Computed values

HISS run on interstitial H atom near the interface of a Si2N2O layer on Si(001), on the a-Si2N2O side, 0.8 Å from interface 1, bonds to Si: 1 at charge +1, 1 at charge -1 (remark: one site in one model; includes a wider rearrangement of the stack; the same calculation in HSE06 missed its lab check) finished: ε(+1/0) − E_VBM, Si = 0.83 eV, ε(0/-1) − E_VBM, Si = 1.11 eV
HSE06 run on an O vacancy with added 2 H near the interface of SiO2 on Si(001) (model 3), 5.6 Å into the amorphous SiO2 from interface 1 (remark: one site in one model; one charge is only metastable; the passivant doesn't stay bonded at the defect; includes a wider rearrangement of the stack; its rebonding leaves an atom further out short of a bond; the defect moves or rebonds away from this site; its depth differs with its charge; this method missed its lab check) finished: ε(+3/+2) − E_VBM, Si = -3.27 eV
HSE06 run on interstitial Cl near the interface of HfO2/SiO2 on Si(001) (model 2), 1.7 Å into the amorphous SiO2 from interface 4, the lower (001) face of Si against SiO2, bonded to 1 Si at charge +1, bonded to 1 Hf + 1 Si at charge -1 (remark: one site in one model; its rebonding leaves an atom further out short of a bond; not converged with the cell's size; this method missed its lab check) finished: ε(+1/0) − E_VBM, Si = 0.26 eV, E_c − E(+1/0), Si = 0.86 eV, (+1/0) charge transition level above the a-HfO2 VBM = 3.01 eV, (+1/0) charge transition level below the CBM of amorphous HfO2 = 2.55 eV, (+1/0) charge transition level above the a-SiO2 VBM = 3.95 eV, (+1/0) charge transition level below the CBM of amorphous SiO2 = 3.53 eV
HISS run on a Si vacancy near the interface of Si3N4 on Si(111), 4.6 Å into the Si from interface 1, at a site bonded to 4 Si (remark: one site in one model; a nearby site is lower; a lower state of another sort isn't counted; the same calculation in HSE06 missed its lab check) finished: ε(+1/0) − E_VBM, Si = 0.31 eV, ε(0/-1) − E_VBM, Si = 0.96 eV